SrPbZrHfO₆ (I4̄), lattice fixed to that of SrPbZrTiO₆ by PBE → theoretical lowest direct band-gap energy E_dir 3.515 eV